hexagonal scandium monosulphide (P6$_{3}$/mmc, hexagonal), (11-20)-oriented surface, 5.4 Å film; DFT (r2SCAN); γ$_{surf}$ 1.17 J m⁻²
monoclinic MgSe$_{2}$ (C2/m, monoclinic), (010)-oriented surface, 8.9 Å film; hybrid DFT (HSE06) (remark: doubtful: it includes the strain energy of another functional's geometry); γ$_{surf}$ 0.47 J m⁻²
hexagonal Sc$_{3}$Rh$_{2}$In$_{3}$ (P-62m, hexagonal), (10-10)-oriented surface, 6.4 Å film; r2SCAN+SOC; γ$_{surf}$ 1.57 J m⁻²
triclinic Sc$_{2}$GeTe$_{4}$ (P-1, triclinic), (001)-oriented surface, 6.4 Å film; hybrid DFT (HSE06) (remark: doubtful: it includes the strain energy of another functional's geometry); γ$_{surf}$ 0.58 J m⁻²